orthorhombic CuFrO2(100) (space group Cmcm), film thickness 11.0 Å by HSE06 => ionization energy 4.70 eV
GeP, P-site As in a sheet, substituted fraction x = 1/18 by LDA (remark: doubtful: it includes the strain energy of another functional's geometry) => substitution energy 0.05 eV
TiAl5 (space group C2/m), (010) surface, 17.1 Å film by MACE-MPA-0 (machine-learned potential) => surface energy 1.00 J/m2
ZrPdSn (space group Pnma), (010) surface, 9.0 Å film by PBEsol => work function 4.41 eV
monoclinic Bi2Cd8CsP4Rb (space group C2/m) by PBEsol => density of states within about 0.4 eV of the Fermi level 0.142 states/eV per atom, energy of mixing from RbCd4P2Bi and CsCd4P2Bi in the R-3m structure 1.306 meV/atom
trigonal CNP2Ti4 (space group P-3m1) by PBEsol => density of states within about 0.2 eV of the Fermi level 0.460 states/eV per atom, shear modulus (Hill average) 125.4 GPa, Young's modulus (Hill average) 312.7 GPa, elastic constant C11 310.3 GPa, elastic constant C12 130.2 GPa, elastic constant C13 150.0 GPa
TiNb2N3 (space group P-6m2), (11-20) surface, 8.7 Å film by r²SCAN => density of states within about 0.2 eV of the Fermi level 0.540 states/eV per atom
KCrC4H4O10 (space group C2/m), neutral O vacancy (site 1 of 3), 40-atom cell by r²SCAN => calculated widest gap near the Fermi level 2.419 eV, calculated gap between filled and empty levels 2.419 eV
tetragonal CdZr(110) (space group P4/nmm), film thickness 6.5 Å by HSE06 => density of states within about 0.2 eV of the Fermi level 1.028 states/eV per atom
tetragonal Al2NbRh(110) (space group P4/mmm), film thickness 8.3 Å by PBEsol => density of states within about 0.2 eV of the Fermi level 0.636 states/eV per atom
trigonal LaSr2Te3(10-10) (space group P-3m1), film thickness 11.9 Å by PET-MAD-S 1.6 (machine-learned potential) => surface energy 0.70 J/m2
tetragonal AlIr2Zn (space group P4/mmm) by r²SCAN => density of states within about 0.4 eV of the Fermi level 0.256 states/eV per atom, shear modulus (Hill average) 123.4 GPa, Young's modulus (Hill average) 316.4 GPa, elastic constant C11 389.0 GPa, elastic constant C12 168.8 GPa, elastic constant C13 172.2 GPa
Ag2CrO2, (10-10) film, about 10 Å thick, with Cu for the outermost Ag by r²SCAN => density of states within about 0.2 eV of the Fermi level 0.240 states/eV per atom, spin polarisation near the Fermi level 79.53 %, largest spin moment on one atom 2.513 μB
orthorhombic AgCrSe3Sn(010) (space group Cmcm), film thickness 14.4 Å by PBEsol => mean distance to the nearest neighbour 2.532 Å, distance between the film's outermost nuclei 12.43 Å, shortest distance between two atoms 2.418 Å
monoclinic La4MoS2SeTe8 (space group Cm) by mBEEF => spin polarisation near the Fermi level -12.47 %, largest spin moment on one atom 0.858 μB
monoclinic Al3As3InSb(010) (space group Cm), film thickness 6.3 Å by HISS => calculated band gap 1.10 eV
rhombohedral AlB3N4(11-20) (space group R3m), film thickness 6.7 Å by HSE06 => electron affinity 2.85 eV
tetragonal SSn(001) (space group P4/nmm), film thickness 5.7 Å by optB86b-vdW => ionization energy 4.54 eV; vs measured: SSn (Pnma): ionisation energy = 4.71 eV (single crystal, 300 K, XPS)
BiSb3Te6 (space group P21/m) by PBEsol => elastic Debye temperature 108.6 K
rhombohedral Br3RbTl (space group R-3), Tl-site Hg (site 1 of 2), substituted fraction x = 1/6 by HSE06 (remark: doubtful: it includes the strain energy of another functional's geometry) => substitution energy 1.19 eV
FeSi2, slab model of the (110) surface, ca. 8 Å thick by GAM => density of states within about 0.2 eV of the Fermi level 0.762 states/eV per atom
trigonal Mg2MnPd3(10-10) (space group P-3m1), film thickness 11.4 Å by r²SCAN (remark: not the ground state) => net magnetic moment 0.78 μB/atom
rhombohedral O5Sc2Zn2 (space group R3m), neutral Zn-on-Sc antisite defect (5-fold site), simulation box of 36 atoms by HSE06 => calculated widest gap near the Fermi level 3.544 eV, calculated gap between filled and empty levels 0.297 eV, net spin moment of the cell 1 μB, largest spin moment on one atom 0.421 μB
orthorhombic Ag12BaSr2 (space group Fmmm) by PBEsol => density of states within about 0.4 eV of the Fermi level 0.349 states/eV per atom, energy of mixing from SrAg4 and BaAg4 in the I4/mmm structure 3.427 meV/atom
cubic AlGeV6 (space group Pm-3), neutral Ge-on-Al antisite defect, simulation box of 32 atoms by r²SCAN => density of states within about 0.4 eV of the Fermi level 1.184 states/eV per atom, spin polarisation near the Fermi level -16.71 %, net spin moment of the cell 8.225 μB, largest spin moment on one atom 0.282 μB
hexagonal AlAsC2Nb4 (space group P-6m2) by r²SCAN => volume 14.5 Å³/atom
Mg2Pb3S3Se2 (space group R-3m) by HSE06 => volume 23.9 Å³/atom
tetragonal CoNi3Pt (space group I4mm) by EAM (force field) => bulk modulus 184 GPa
Ga4NP3 (space group P3m1), (11-20) surface, 9.2 Å film by vdW-DF2 => calculated smallest direct gap 0.954 eV
tetragonal AlBaGa3 (space group I4mm) by r²SCAN => lattice constant a 4.592 Å, lattice constant c 10.78 Å, density 5.459 g/cm³, mean distance to the nearest neighbour 2.819 Å, shortest distance between two atoms 2.637 Å
rhombohedral F6IrK(11-20) (space group R-3m), film thickness 15.2 Å by HSE06 => calculated band gap 1.54 eV
KLi2Sb (space group Pmmn), (100) surface, 14.2 Å film by HISS+SOC => calculated smallest direct gap 1.818 eV